Calculated properties

Compound, Space group, Case, Theory, Remark, Result
PtAl2, Fm-3m, "fluorite-type structure, under a constant hydrostatic pressure of 4 GPa, in shear on (001) along [110], other stresses relaxed, stress and strain counted from the hydrostatic state", PBEsol, -, τ_true at shear strain γ = 1.4% 0.68 GPa; τ_true at shear strain γ = 3.5% 1.59 GPa; τ_true at shear strain γ = 7% 3.21 GPa
CoSi2, "Fm-3m, cubic", "CaF2-type, under pure shear stress on (111) along [1-10]", r2SCAN, past the first instability in r2SCAN, τ_true at shear strain γ = 35% 21.1 GPa; τ_true at shear strain γ = 36.8% 21.5 GPa; τ_true at shear strain γ = 38.5% 21.3 GPa; τ_true at shear strain γ = 42% -3.38 GPa
BN, "P63mc, hexagonal", "WZ, (0001)[2-1-10] shear loading, other σ_ij = 0", PBEsol, -, τ_true at shear strain γ = 1.4% 4.66 GPa; τ_true at shear strain γ = 3.5% 11.6 GPa; τ_true at shear strain γ = 7% 23.0 GPa; τ_true at shear strain γ = 10.5% 33.8 GPa; τ_true at shear strain γ = 14% 43.9 GPa; τ_true at shear strain γ = 17.5% 52.9 GPa
CoAl, Pm-3m, "in shear on (123) along [-1-11], other stresses relaxed", RPBE, -, τ_true at shear strain γ = 21% 9.80 GPa; τ_true at shear strain γ = 24.5% 10.2 GPa; τ_true at shear strain γ = 28% 10.8 GPa; τ_true at shear strain γ = 31.5% 11.2 GPa; τ_true at shear strain γ = 35% 11.3 GPa; τ_true at shear strain γ = 38.5% 11.2 GPa